clean Mo(110) relative to clean a-HfO2, initial uptake of Mo(CO)6 with no inhibitor, partial pressure of the precursor: 10 Pa by transition-state theory on rev-vdW-DF2//r2SCAN+rVV10 (no better than guessing on published processes) (remark: this method missed its lab check on sticking probabilities; first steps on ideal surfaces, not a film's selectivity; one patch of a glass that a learned potential made; the limits are for a further step that takes 1 s or no time; this approach missed its lab check on selectivity; uptake on Mo(110) may be too high) → lower bound of the common logarithm of the ratio of the uptake rate on Mo(110) to that on clean HfO2 at 150 °C 1.4, lower bound of the common logarithm of the ratio of the uptake rate on Mo(110) to that on clean HfO2 at 250 °C 2.1, lower bound of the common logarithm of the ratio of the uptake rate on Mo(110) to that on clean HfO2 at 350 °C 2.6, upper limit of log10 of the uptake rate on Mo(110) over that on bare HfO2 at 150 °C 7.1, upper limit of log10 of the uptake rate on Mo(110) over that on bare HfO2 at 250 °C 6.7, upper limit of log10 of the uptake rate on Mo(110) over that on bare HfO2 at 350 °C 6.4